The reaction Co(CO)3(NO) → Co(CO)3* + NO* at a full inhibitor layer of (dimethylamino)trimethylsilane (bound by SiMe3(NMe2) → SiC5H14N* + ½ H2; 1.9 per nm²) on clean Ru(0001) (1.57 nm² slab cell, gas phase at 10 Pa) was studied in transition-state theory on r2SCAN+rVV10 (remark: not checked against measurements; from a constrained structure, not a true saddle; the inhibitors move aside, over an unknown barrier; the rate leaves out the wait in a deeper state, so may be far too fast; the top may be a constrained point on the way into the layer; with estimated vibrations), where its log10 of the attempt frequency for reaction from the adsorbed state in s⁻¹ at 250 °C equals 12.1 and its log10 of the rate constant from the adsorbed state in s⁻¹ at 250 °C equals 5.2.

The reaction [C7H17NO2Si]H* + Hf(NMe2)4 → [C7H17NO2Si]Hf(NMe2)3* + HNMe2 (Hf(NMe2)4 = tetrakis(dimethylamido)hafnium) at a full inhibitor layer of (3-aminopropyl)triethoxysilane (bound by APTES + H* → SiC7H18NO2* + C2H6O; 1.7 per nm²), less one molecule per cell, on amorphous HfO2 with 6.7×10¹⁴ OH/cm² (1.19 nm² slab cell, gas phase at 10 Pa) was studied in transition-state theory on r2SCAN+rVV10 (remark: not checked against measurements; one patch of a glass that a learned potential made; the reference layer relaxed to a lower form; with estimated vibrations), where its log10 of the attempt frequency for reaction from the adsorbed state in s⁻¹ at 250 °C equals 13.1 and its log10 of the rate constant from the adsorbed state in s⁻¹ at 250 °C equals -3.2.

The reaction Ru(EtCp)2 → Ru(EtCp)* + EtCp* (Ru(EtCp)2 = bis(ethylcyclopentadienyl)ruthenium) at a full inhibitor layer of 1,2-ethanedithiol (bound by ethanedithiol → C2H5S2* + ½ H2; 6.1 per nm²) on clean Cu(111) (1.48 nm² slab cell, gas phase at 10 Pa) was studied in transition-state theory on r2SCAN+rVV10 (remark: not checked against measurements; a surface atom is drawn up, over an unknown barrier; from a constrained structure, not a true saddle; with estimated vibrations), where its log10 of the attempt frequency for reaction from the adsorbed state in s⁻¹ at 250 °C equals 13.9 and its log10 of the rate constant from the adsorbed state in s⁻¹ at 250 °C equals -17.1.

The reaction Ta(NMe2)5 → Ta(NMe2)4* + NMe2* (Ta(NMe2)5 = pentakis(dimethylamido)tantalum) at a full inhibitor layer of aniline (bound by aniline → C6H6N* + ½ H2; 2.7 per nm²) on bare W(110) (1.48 nm² cell, gas at 10 Pa) was studied in transition-state theory on r2SCAN+rVV10 (remark: not checked against measurements; with estimated vibrations), where its log10 of the attempt frequency for reaction from the adsorbed state in s⁻¹ at 250 °C equals 9.6 and its log10 of the rate constant from the adsorbed state in s⁻¹ at 250 °C equals -16.3.